Relaxed structures from a DFT study of interstitial La at the 90° Shockley partial in Si (Fd-3m)

They can include metastable forms and reference structures, such as a clean host or a free molecule. Learned potentials proposed many of the starting structures, and made any amorphous part.

The defect in the dipole's cell (LaSi576, net moment 1 μB), relaxed in r2SCAN:
577
Lattice="18.8433 -18.9121 -0.0004 21.0148 18.9121 -0.0003 0 0 15.3992" pbc="T T T"
Si 16.483 -15.435 0.028
Si 16.412 -13.066 0.015
Si 23.092 -12.974 0.041
Si 18.633 -12.244 0.02
Si 25.264 -12.124 0.045
Si 11.911 -9.894 0.007
Si 25.248 -9.782 0.009
Si 20.83 -9.068 -0.001
Si 7.475 -6.65 0.033
Si 9.708 -5.795 0.033
Si 29.778 -3.519 0.002
Si 27.777 0.41 0.001
Si 35.262 2.608 0.013
Si 30.54 3.445 0.032
Si 30.636 5.832 0.009
Si 32.895 6.603 0.014
Si 26.239 9.072 0.007
Si 28.48 9.867 0.017
Si 21.774 12.201 0.013
Si 17.4 12.905 0.007
Si 23.985 12.997 0.029
Si 17.347 15.22 0.033
Si 19.482 16.14 0.025
Si 21.019 -16.151 0.072
Si 9.704 -3.376 0.057
Si 5.093 -2.744 0.083
Si 31.978 -2.7 0.091
Si 38.116 -0.411 0.068
Si 35.851 0.288 0.107
Si 8.643 2.909 0.128
Si 4.348 3.582 0.087
Si 23.902 15.356 0.057
Si 4.782 -0.387 0.234
Si 2.54 0.409 0.15
Si 9.1 0.63 0.517
Si 32.598 -0.463 0.615
Si 11.359 0.637 1.427
Si 15.726 -0.402 1.72
Si 13.146 -3.485 1.826
Si 15.441 -2.751 1.838
Si 17.98 0.389 1.809
Si 18.258 2.74 1.846
Si 11.766 2.921 1.792
Si 13.977 3.607 1.819
Si 19.777 -13.006 1.948
Si 15.252 -12.296 1.93
Si 15.257 -9.905 1.911
Si 21.946 -9.841 1.925
Si 28.52 -9.775 1.889
Si 17.493 -9.099 1.913
Si 10.803 -9.047 1.935
Si 24.144 -9.018 1.927
Si 30.743 -6.753 1.888
Si 17.536 -6.727 1.885
Si 24.177 -6.671 1.904
Si 10.827 -6.638 1.943
Si 32.933 -5.99 1.949
Si 13.081 -5.871 1.873
Si 19.769 -5.923 1.893
Si 26.387 -5.875 1.896
Si 19.874 -3.561 1.87
Si 26.471 -3.529 1.893
Si 28.688 -2.767 1.918
Si 22.106 -2.748 1.886
Si 34.656 -0.64 1.87
Si 22.318 -0.393 1.869
Si 28.872 -0.409 1.872
Si 24.542 0.422 1.9
Si 24.891 2.765 1.905
Si 34.02 3.335 1.938
Si 20.492 3.542 1.876
Si 27.171 3.535 1.939
Si 34.027 5.761 1.93
Si 14.041 5.948 1.86
Si 20.614 5.898 1.891
Si 27.284 5.901 1.931
Si 16.246 6.715 1.868
Si 22.843 6.699 1.91
Si 29.547 6.654 1.949
Si 9.681 6.82 1.873
Si 29.587 9.048 1.945
Si 16.276 9.062 1.889
Si 22.894 9.061 1.923
Si 11.898 9.84 1.881
Si 18.49 9.819 1.916
Si 25.123 9.853 1.937
Si 18.481 12.16 1.945
Si 20.667 12.987 1.942
Si 17.68 -16.18 1.962
Si 19.875 -15.36 1.976
Si 21.976 -12.196 1.956
Si 6.326 -5.881 1.964
Si 32.929 -3.67 1.983
Si 6.264 -3.51 1.997
Si 35.111 -2.921 1.954
Si 8.483 -2.648 2.017
Si 39.107 0.391 2.04
Si 31.653 2.652 1.979
Si 5.443 2.774 2.022
Si 7.566 3.676 2.04
Si 7.505 6.008 1.974
Si 25.115 12.221 1.953
Si 20.58 15.34 1.96
Si 22.77 16.144 1.987
Si 1.482 -0.407 2.064
Si 31.086 0.352 2.149
Si 5.839 0.429 2.183
Si 8.11 -0.307 2.377
Si 12.367 -0.305 3.424
Si 14.65 0.406 3.612
Si 12.028 -2.651 3.741
Si 14.975 2.753 3.738
Si 10.766 3.774 3.742
Si 18.624 -9.865 3.84
Si 14.157 -9.073 3.831
Si 20.84 -9.06 3.845
Si 27.419 -9.028 3.817
Si 14.191 -6.688 3.802
Si 20.875 -6.702 3.82
Si 27.428 -6.707 3.818
Si 29.646 -6.025 3.81
Si 16.443 -5.919 3.805
Si 23.091 -5.89 3.826
Si 29.669 -3.719 3.819
Si 16.54 -3.553 3.771
Si 23.189 -3.536 3.809
Si 18.798 -2.762 3.792
Si 25.407 -2.735 3.814
Si 19.05 -0.408 3.752
Si 25.617 -0.382 3.813
Si 35.655 0.319 3.813
Si 21.298 0.4 3.806
Si 27.85 0.374 3.814
Si 35.313 2.68 3.844
Si 21.569 2.751 3.807
Si 17.193 3.542 3.767
Si 23.821 3.552 3.838
Si 17.305 5.9 3.794
Si 23.943 5.913 3.839
Si 10.771 6.08 3.787
Si 19.525 6.683 3.817
Si 12.986 6.764 3.789
Si 19.576 9.034 3.839
Si 12.992 9.088 3.811
Si 15.202 9.825 3.831
Si 21.785 9.844 3.847
Si 21.004 -16.158 3.91
Si 16.514 -15.392 3.866
Si 16.429 -13.03 3.856
Si 23.078 -12.988 3.887
Si 18.648 -12.227 3.864
Si 25.249 -12.146 3.892
Si 11.92 -9.877 3.854
Si 25.223 -9.811 3.856
Si 7.478 -6.649 3.885
Si 9.712 -5.797 3.881
Si 9.708 -3.379 3.905
Si 31.809 -2.863 3.901
Si 5.093 -2.743 3.932
Si 37.946 -0.428 3.882
Si 28.291 2.71 3.864
Si 30.618 3.46 3.922
Si 4.336 3.572 3.931
Si 30.663 5.846 3.893
Si 32.923 6.629 3.858
Si 26.192 6.695 3.862
Si 26.243 9.07 3.865
Si 28.482 9.87 3.873
Si 15.19 12.15 3.858
Si 21.773 12.201 3.866
Si 17.376 12.948 3.869
Si 23.984 12.999 3.88
Si 17.321 15.287 3.903
Si 23.902 15.356 3.906
Si 19.473 16.137 3.887
Si 2.535 0.405 3.989
Si 8.643 2.909 3.978
Si 4.782 -0.387 4.082
Si 31.218 -0.613 4.296
Si 9.109 0.632 4.364
Si 11.363 0.638 5.277
Si 29.093 -0.609 5.539
Si 15.716 -0.4 5.566
Si 11.766 2.922 5.642
Si 28.515 -9.776 5.741
Si 17.556 -6.702 5.734
Si 13.084 -5.867 5.724
Si 19.789 -5.907 5.742
Si 26.365 -5.916 5.744
Si 26.424 -3.581 5.74
Si 13.146 -3.483 5.676
Si 19.894 -3.548 5.72
Si 28.637 -2.892 5.729
Si 15.44 -2.75 5.688
Si 22.131 -2.74 5.737
Si 22.393 -0.391 5.735
Si 17.966 0.393 5.651
Si 18.249 2.743 5.694
Si 20.483 3.541 5.722
Si 13.975 3.61 5.67
Si 20.611 5.894 5.739
Si 14.037 5.951 5.71
Si 16.247 6.701 5.728
Si 9.679 6.819 5.725
Si 11.896 9.84 5.742
Si 17.678 -16.166 5.798
Si 19.877 -15.362 5.824
Si 13.094 -13.025 5.781
Si 19.774 -13.006 5.796
Si 15.316 -12.219 5.779
Si 21.972 -12.202 5.805
Si 15.291 -9.85 5.76
Si 21.939 -9.848 5.775
Si 17.522 -9.065 5.762
Si 10.811 -9.041 5.786
Si 24.135 -9.034 5.778
Si 30.732 -6.751 5.751
Si 24.16 -6.692 5.755
Si 10.83 -6.634 5.795
Si 32.93 -5.99 5.775
Si 6.328 -5.876 5.811
Si 32.887 -3.666 5.796
Si 6.269 -3.507 5.842
Si 35.025 -2.792 5.792
Si 34.739 -0.433 5.817
Si 24.658 0.405 5.779
Si 39.026 0.389 5.803
Si 31.953 2.714 5.792
Si 24.93 2.755 5.763
Si 27.22 3.507 5.797
Si 34.187 3.519 5.78
Si 27.306 5.884 5.788
Si 7.503 6.008 5.824
Si 22.837 6.703 5.756
Si 29.561 6.668 5.809
Si 16.281 9.04 5.754
Si 22.894 9.062 5.769
Si 29.593 9.059 5.802
Si 18.485 9.825 5.764
Si 25.121 9.86 5.784
Si 18.47 12.171 5.785
Si 25.119 12.225 5.8
Si 20.659 12.991 5.789
Si 20.577 15.346 5.81
Si 22.767 16.149 5.831
Si 8.488 -2.648 5.864
Si 1.432 -0.405 5.873
Si 32.525 0.403 5.873
Si 5.44 2.774 5.867
Si 7.563 3.676 5.888
Si 5.855 0.432 6.02
Si 8.121 -0.307 6.222
Si 12.366 -0.304 7.277
Si 14.649 0.407 7.465
Si 16.543 -3.55 7.62
Si 18.801 -2.76 7.637
Si 12.028 -2.65 7.592
Si 19.039 -0.406 7.584
Si 28.278 0.288 7.65
Si 21.281 0.402 7.622
Si 14.973 2.755 7.59
Si 21.565 2.752 7.645
Si 17.192 3.538 7.622
Si 10.764 3.773 7.593
Si 10.77 6.08 7.639
Si 12.986 6.762 7.642
Si 16.558 -15.36 7.728
Si 16.454 -13 7.711
Si 23.079 -12.986 7.738
Si 18.668 -12.209 7.72
Si 25.251 -12.143 7.743
Si 11.93 -9.86 7.71
Si 18.635 -9.849 7.693
Si 25.225 -9.808 7.708
Si 14.168 -9.061 7.685
Si 20.849 -9.051 7.698
Si 27.422 -9.022 7.672
Si 14.196 -6.68 7.655
Si 20.884 -6.692 7.673
Si 27.431 -6.698 7.675
Si 7.476 -6.638 7.734
Si 29.648 -5.989 7.679
Si 16.449 -5.913 7.655
Si 23.101 -5.883 7.68
Si 9.712 -5.795 7.733
Si 29.653 -3.67 7.685
Si 23.207 -3.526 7.663
Si 31.823 -2.868 7.714
Si 25.435 -2.73 7.669
Si 25.86 -0.399 7.651
Si 38.027 -0.409 7.747
Si 35.788 0.4 7.731
Si 28.412 2.668 7.685
Si 35.363 2.746 7.719
Si 30.73 3.415 7.712
Si 23.815 3.558 7.664
Si 30.71 5.823 7.712
Si 17.305 5.894 7.652
Si 23.939 5.918 7.678
Si 19.525 6.679 7.662
Si 26.186 6.704 7.693
Si 32.952 6.654 7.711
Si 19.579 9.028 7.678
Si 12.992 9.085 7.667
Si 26.241 9.077 7.707
Si 15.198 9.836 7.678
Si 21.786 9.843 7.693
Si 28.478 9.886 7.718
Si 15.18 12.167 7.699
Si 21.778 12.2 7.705
Si 17.365 12.975 7.697
Si 23.987 13.001 7.723
Si 17.287 15.326 7.706
Si 23.91 15.358 7.746
Si 19.46 16.144 7.729
Si 21.004 -16.154 7.759
Si 9.708 -3.377 7.757
Si 5.099 -2.741 7.774
Si 31.643 -0.544 7.774
Si 2.539 0.408 7.79
Si 8.64 2.909 7.827
Si 4.336 3.573 7.781
Si 4.784 -0.384 7.901
Si 9.106 0.632 8.216
Si 11.36 0.64 9.13
Si 15.721 -0.401 9.416
Si 13.146 -3.483 9.528
Si 15.442 -2.75 9.538
Si 22.381 -0.392 9.524
Si 17.974 0.389 9.499
Si 24.638 0.405 9.509
Si 18.254 2.739 9.544
Si 11.765 2.924 9.494
Si 13.975 3.612 9.523
Si 13.098 -13.023 9.643
Si 15.321 -12.222 9.637
Si 15.293 -9.852 9.616
Si 21.943 -9.844 9.629
Si 28.517 -9.773 9.594
Si 17.522 -9.066 9.616
Si 10.808 -9.04 9.638
Si 24.139 -9.03 9.632
Si 17.555 -6.702 9.587
Si 24.163 -6.689 9.612
Si 30.732 -6.743 9.609
Si 10.829 -6.633 9.648
Si 32.928 -5.977 9.623
Si 13.084 -5.867 9.576
Si 19.787 -5.908 9.593
Si 26.368 -5.911 9.605
Si 26.425 -3.576 9.605
Si 32.879 -3.65 9.637
Si 19.892 -3.549 9.567
Si 28.638 -2.883 9.635
Si 35.031 -2.811 9.63
Si 22.128 -2.742 9.58
Si 39.166 0.415 9.609
Si 31.96 2.712 9.642
Si 24.925 2.753 9.57
Si 20.486 3.541 9.567
Si 27.216 3.504 9.569
Si 34.191 3.519 9.649
Si 20.612 5.896 9.586
Si 27.304 5.881 9.598
Si 14.037 5.954 9.564
Si 16.245 6.712 9.579
Si 22.838 6.704 9.601
Si 29.558 6.664 9.611
Si 9.68 6.821 9.577
Si 16.277 9.057 9.604
Si 22.893 9.064 9.618
Si 29.591 9.056 9.63
Si 11.896 9.847 9.595
Si 18.489 9.82 9.596
Si 25.12 9.862 9.63
Si 18.484 12.162 9.597
Si 25.116 12.228 9.649
Si 20.671 12.986 9.627
Si 20.59 15.34 9.64
Si 17.698 -16.163 9.658
Si 19.891 -15.352 9.684
Si 19.783 -12.999 9.653
Si 21.98 -12.197 9.66
Si 6.325 -5.873 9.662
Si 6.265 -3.504 9.694
Si 8.484 -2.646 9.714
Si 34.776 -0.453 9.66
Si 1.521 -0.401 9.706
Si 32.558 0.405 9.66
Si 5.438 2.776 9.718
Si 7.562 3.676 9.739
Si 7.503 6.008 9.675
Si 22.78 16.147 9.668
Si 29.065 -0.592 9.766
Si 5.833 0.43 9.865
Si 8.106 -0.306 10.068
Si 12.365 -0.304 11.126
Si 31.085 -0.542 11.159
Si 14.651 0.405 11.313
Si 12.027 -2.65 11.442
Si 19.056 -0.41 11.427
Si 14.976 2.752 11.437
Si 10.765 3.777 11.444
Si 18.624 -9.866 11.547
Si 14.156 -9.076 11.537
Si 27.425 -9.019 11.526
Si 14.191 -6.689 11.507
Si 20.873 -6.703 11.525
Si 27.433 -6.696 11.533
Si 29.654 -6.003 11.55
Si 16.443 -5.92 11.506
Si 23.087 -5.892 11.533
Si 16.541 -3.554 11.47
Si 23.185 -3.539 11.517
Si 18.8 -2.763 11.486
Si 31.784 -2.787 11.509
Si 25.401 -2.738 11.526
Si 25.571 -0.384 11.484
Si 21.307 0.399 11.455
Si 27.785 0.377 11.482
Si 36.004 0.368 11.469
Si 28.278 2.703 11.507
Si 21.572 2.75 11.487
Si 30.611 3.435 11.505
Si 17.196 3.54 11.469
Si 23.824 3.55 11.496
Si 30.658 5.831 11.527
Si 17.307 5.897 11.498
Si 23.944 5.912 11.519
Si 10.772 6.085 11.491
Si 19.527 6.684 11.51
Si 26.192 6.693 11.525
Si 12.987 6.771 11.495
Si 19.578 9.036 11.525
Si 12.995 9.098 11.52
Si 26.242 9.07 11.548
Si 21.787 9.846 11.543
Si 15.197 9.857 11.533
Si 15.189 12.197 11.548
Si 17.397 12.93 11.516
Si 17.34 15.258 11.504
Si 21.012 -16.152 11.617
Si 16.545 -15.403 11.603
Si 16.437 -13.036 11.568
Si 23.083 -12.983 11.592
Si 18.656 -12.229 11.576
Si 25.255 -12.14 11.597
Si 11.917 -9.876 11.564
Si 25.228 -9.805 11.562
Si 20.84 -9.062 11.551
Si 7.475 -6.646 11.581
Si 9.709 -5.794 11.583
Si 29.657 -3.692 11.567
Si 9.704 -3.376 11.607
Si 5.094 -2.74 11.628
Si 38.213 -0.415 11.556
Si 35.33 2.684 11.591
Si 4.343 3.576 11.635
Si 32.913 6.629 11.554
Si 28.48 9.872 11.56
Si 21.774 12.204 11.558
Si 23.985 13.002 11.575
Si 23.904 15.36 11.599
Si 19.495 16.133 11.57
Si 2.544 0.41 11.662
Si 8.641 2.912 11.678
Si 4.785 -0.383 11.767
Si 9.096 0.632 12.066
Si 11.356 0.637 12.978
La 33.58 -0.005 13.228
Si 15.726 -0.402 13.262
Si 17.982 0.389 13.341
Si 11.765 2.921 13.342
Si 28.534 -9.753 13.446
Si 17.536 -6.729 13.436
Si 13.08 -5.87 13.426
Si 19.769 -5.925 13.444
Si 19.876 -3.562 13.42
Si 13.145 -3.485 13.377
Si 15.441 -2.751 13.386
Si 22.109 -2.748 13.436
Si 22.327 -0.393 13.409
Si 30.864 0.254 13.403
Si 24.554 0.42 13.426
Si 18.26 2.739 13.39
Si 24.894 2.763 13.434
Si 20.494 3.541 13.414
Si 27.174 3.532 13.436
Si 13.977 3.606 13.369
Si 14.042 5.947 13.408
Si 20.615 5.898 13.434
Si 16.248 6.711 13.425
Si 22.844 6.699 13.448
Si 9.689 6.836 13.429
Si 16.28 9.057 13.449
Si 17.702 -16.173 13.528
Si 19.894 -15.356 13.539
Si 19.783 -13.003 13.506
Si 15.255 -12.308 13.486
Si 21.98 -12.195 13.512
Si 15.254 -9.911 13.464
Si 21.945 -9.841 13.481
Si 17.492 -9.103 13.465
Si 10.801 -9.045 13.489
Si 24.142 -9.021 13.483
Si 24.168 -6.677 13.463
Si 30.771 -6.705 13.471
Si 10.825 -6.636 13.497
Si 6.325 -5.88 13.512
Si 26.375 -5.886 13.457
Si 32.952 -5.867 13.457
Si 6.262 -3.508 13.545
Si 26.449 -3.546 13.459
Si 32.904 -3.489 13.48
Si 35.172 -2.921 13.466
Si 28.661 -2.791 13.479
Si 36.332 -0.907 13.487
Si 28.68 -0.439 13.457
Si 39.158 0.401 13.543
Si 31.582 2.604 13.475
Si 33.996 3.337 13.496
Si 34.014 5.773 13.483
Si 27.285 5.898 13.458
Si 7.512 6.018 13.527
Si 29.547 6.652 13.467
Si 29.586 9.047 13.483
Si 22.894 9.06 13.466
Si 18.492 9.823 13.451
Si 11.916 9.874 13.453
Si 25.123 9.854 13.478
Si 18.482 12.165 13.46
Si 25.115 12.222 13.499
Si 20.669 12.992 13.485
Si 20.587 15.349 13.503
Si 22.779 16.152 13.529
Si 8.481 -2.647 13.566
Si 1.524 -0.394 13.594
Si 5.444 2.78 13.572
Si 7.568 3.682 13.591
Si 5.832 0.432 13.729
Si 8.104 -0.306 13.924
Si 12.37 -0.304 14.975
Si 14.659 0.405 15.162
Si 16.536 -3.559 15.32
Si 18.791 -2.766 15.338
Si 12.027 -2.65 15.291
Si 19.032 -0.41 15.288
Si 21.268 0.404 15.33
Si 14.98 2.753 15.287
Si 21.563 2.754 15.346
Si 17.201 3.538 15.318
Si 10.766 3.773 15.292
Si 17.311 5.895 15.346
Si 10.774 6.08 15.337
Si 12.992 6.758 15.338
Si 18.613 -9.88 15.394
Si 14.147 -9.089 15.383
Si 27.449 -8.978 15.372
Si 14.186 -6.699 15.353
Si 20.866 -6.709 15.374
Si 27.484 -6.64 15.375
Si 16.436 -5.927 15.355
Si 23.08 -5.894 15.381
Si 29.703 -5.876 15.381
Si 23.177 -3.541 15.366
Si 25.394 -2.737 15.377
Si 25.566 -0.383 15.375
Si 28.227 2.736 15.391
Si 23.814 3.558 15.367
Si 23.939 5.918 15.379
Si 19.53 6.684 15.363
Si 26.188 6.698 15.393
Si 19.577 9.039 15.382
Si 13.001 9.08 15.362
Si 21.789 9.842 15.394
Si 15.192 9.869 15.365
Si 15.178 12.213 15.389
